Formula & Space group & Theory & Remark & Enthalpy of formation [eV per atom] & experimental value \\
\hline
W2 Zr3 & I4/mmm & BLYP & - & 0.12 & - \\
Al1 Au1 V2 & I4/mmm & PET-MAD-S 1.6 (machine-learned potential) & - & -0.29 & - \\
Cu3 Ga3 Se4 Te2 & Cm & r2SCAN+D3(BJ) & - & -0.27 & - \\
VMnAl2 & P4/mmm & PET-OMat-S (machine-learned potential) & - & -0.25 & - \\
Cl2 H5 N1 & Imm2 & r2SCAN+rVV10 & doubtful: it includes the strain energy of another functional's geometry & -0.68 & - \\
Ag1 In2 K1 O2 & Cm & PBEsol & - & -0.91 & - \\
As4 Ga5 N1 & Imm2 & LDA & doubtful: it includes the strain energy of another functional's geometry & -0.32 & - \\
RaSr2Hg6As6 & P-31m & HSE06 & doubtful: it includes the strain energy of another functional's geometry & -0.50 & - \\
HfAg5 & P4/mmm & TM & doubtful: it includes the strain energy of another functional's geometry & 0.04 & - \\
Cs2 F6 Sn1 & Fm$\bar{3}$m & PET-MAD-S 1.6 (machine-learned potential) & - & -3.01 & - \\
Au1 Ta5 & C2/m & HSE06 & doubtful: it includes the strain energy of another functional's geometry & -0.07 & - \\
O9 Sr3 Ta2 Zr1 & P$\bar{3}$m1 & HSE06 & - & -3.06 & - \\
Nb1 O9 Ta1 Zn4 & P3c1 & r²SCAN & - & -2.29 & - \\
cubic CaVO3 & Pm-3m & LDA & doubtful: it includes the strain energy of another functional's geometry & -3.17 & - \\
Co2 Hf3 Ni2 Si5 & Pmm2 & WC & doubtful: it includes the strain energy of another functional's geometry & -0.64 & - \\
S3 Ta1 & P2$_{1}$/m & r2SCAN+D3(BJ) & - & -1.01 & - \\
S1 Se3 Sn1 Zr1 & Cm & r2SCAN+D3(BJ) & - & -0.99 & - \\
AgInSe2 & R-3m & PBEsol & - & -0.33 & AgInSe2 (I-42d): formation enthalpy = -241.8 kJ/mol \\
Cu2 Fe1 Pt1 & I$\bar{4}$m2 & PBEsol & - & -0.06 & - \\
Sn3Se2Te & P-3m1 & optB88-vdW & - & -0.47 & - \\
As1 Au2 Mg2 Sb1 & P3m1 & r²SCAN & doubtful: it includes the strain energy of another functional's geometry & -0.37 & - \\
Cu1 Sn2 V1 & P4/mmm & RPA@r2SCAN & not the ground state; doubtful: it includes the strain energy of another functional's geometry & 0.15 & - \\
Au4 Ba2 Bi1 Ca2 Sb3 & Cm & N12 & doubtful: it includes the strain energy of another functional's geometry & -0.71 & - \\
PbGe2SeTe2 & I4/mmm & r2SCAN+rVV10 & doubtful: it includes the strain energy of another functional's geometry & -0.21 & - \\